First-principles data

Formula & Symmetry & Case & Theory & Remark & Result \\
\hline
intermetallic V3Cr3W2 & No. 166 & - & MS2 & - & near-Fermi-level density of states (DOS, window half-width ≈ 0.4 eV) 0.798 states/eV per atom \\
intermetallic Co3Pd2 & No. 187 & Co-site Fe (site 1 of 4), with 5.56% iron & PBEsol & - & near-Fermi-level density of states (DOS, window half-width ≈ 0.4 eV) 1.082 states/eV per atom; DOS spin polarization near EF -56.12 %; total magnetization of the cell 35.6 μ_B; largest on-site spin moment 2.796 μ_B \\
intermetallic Pd2Au & No. 139 & neutral Au antisite on the Pd site, simulation box of 27 atoms & r²SCAN+SOC & - & near-Fermi-level density of states (DOS, window half-width ≈ 0.4 eV) 1.048 states/eV per atom \\
intermetallic SrNiCuGa & No. 160 & Cu-site Li, substituted fraction x = 1/8 & r²SCAN+SOC & - & near-Fermi-level density of states (DOS, window half-width ≈ 0.4 eV) 0.537 states/eV per atom \\
Sr4As3PF4 & No. 8 & - & HSE06 & - & near-Fermi-level density of states (DOS, window half-width ≈ 0.4 eV) 0.140 states/eV per atom; enthalpy of mixing ΔH_mix from the Cmcm end members SrAsF and SrPF 3.912 meV per atom \\
La9In3C2 & P-3m1 & - & PBEsol & - & near-Fermi-level density of states (DOS, window half-width ≈ 0.4 eV) 0.847 states/eV per atom \\
intermetallic La8Rh5Ag & No. 82 & Rh-site Ir (site 2 of 2), substituted fraction x = 1/10 & r²SCAN+SOC & - & near-Fermi-level density of states (DOS, window half-width ≈ 0.4 eV) 0.603 states/eV per atom \\
Pd2CuAs (palladium copper arsenide) & No. 225 & - & HSE06 & - & near-Fermi-level density of states (DOS, window half-width ≈ 0.4 eV) 0.320 states/eV per atom \\
niobium disilicide & No. 151 & neutral Nb antisite on the Si site, simulation box of 27 atoms & PBEsol & - & near-Fermi-level density of states (DOS, window half-width ≈ 0.4 eV) 0.361 states/eV per atom \\
CoGa2 & Cmcm & - & HSE06 & - & near-Fermi-level density of states (DOS, window half-width ≈ 0.4 eV) 0.228 states/eV per atom \\
intermetallic Co2PdNi & No. 187 & Ni-site Ga, with 25% gallium & AM05 & - & near-Fermi-level density of states (DOS, window half-width ≈ 0.4 eV) 1.086 states/eV per atom; DOS spin polarization near EF -61.55 %; total magnetization of the cell 16.75 μ_B; largest on-site spin moment 1.802 μ_B \\
La3ZnO6 & Cmc21 & neutral La vacancy (site 1 of 2), 40-atom cell & optB88-vdW & - & near-Fermi-level density of states (DOS, window half-width ≈ 0.4 eV) 0.902 states/eV per atom \\
intermetallic Pd2Au2AgCu2 & No. 12 & neutral Au-site vacancy, simulation box of 28 atoms & PBEsol & - & near-Fermi-level density of states (DOS, window half-width ≈ 0.4 eV) 0.340 states/eV per atom \\
Ta3As (tantalum arsenide) & No. 1 & neutral C interstitial, simulation box of 32 atoms & r2SCAN & - & near-Fermi-level density of states (DOS, window half-width ≈ 0.4 eV) 0.516 states/eV per atom \\
Mo2GaB (molybdenum gallium boride) & No. 194 & neutral Mo-site vacancy, simulation box of 32 atoms & r2SCAN & - & near-Fermi-level density of states (DOS, window half-width ≈ 0.4 eV) 0.410 states/eV per atom \\
La2Cu2Ga & P4/mbm & In substituting for Ga, 1 in 6 & r2SCAN & - & near-Fermi-level density of states (DOS, window half-width ≈ 0.4 eV) 0.686 states/eV per atom \\
IrRhZnAl & F-43m & Ag substituting for Rh, 1 in 8 & optPBE-vdW & - & near-Fermi-level density of states (DOS, window half-width ≈ 0.4 eV) 0.283 states/eV per atom \\
La2CrIr3P4 (lanthanum chromium iridium phosphide) & No. 115 & - & vdW-DF2 & not the ground state & near-Fermi-level density of states (DOS, window half-width ≈ 0.4 eV) 0.412 states/eV per atom; DOS spin polarization near EF 3.85 %; largest on-site spin moment 2.781 μ_B \\
intermetallic Ir2Pt2Ni & No. 12 & - & SOGGA & - & near-Fermi-level density of states (DOS, window half-width ≈ 0.4 eV) 1.417 states/eV per atom; DOS spin polarization near EF -4.37 %; largest on-site spin moment 0.210 μ_B \\
intermetallic Au6Ag5Cu & No. 71 & - & r2SCAN & - & near-Fermi-level density of states (DOS, window half-width ≈ 0.4 eV) 0.261 states/eV per atom \\
Ga2NAs & Pmc21 & neutral As-on-Ga antisite (site 2 of 2), 32-atom cell & PBEsol & - & near-Fermi-level density of states (DOS, window half-width ≈ 0.4 eV) 0.045 states/eV per atom \\
PdNiGa & P4/nmm & - & BEEF-vdW & - & near-Fermi-level density of states (DOS, window half-width ≈ 0.4 eV) 0.695 states/eV per atom \\
Sc6Al2O (scandium aluminum oxide) & No. 225 & O-site N, substituted fraction x = 1/4 & LDA & - & near-Fermi-level density of states (DOS, window half-width ≈ 0.4 eV) 0.938 states/eV per atom \\
HfPd2In & P4/mmm & - & r²SCAN+D3(BJ)-ATM+SOC & - & near-Fermi-level density of states (DOS, window half-width ≈ 0.4 eV) 0.457 states/eV per atom \\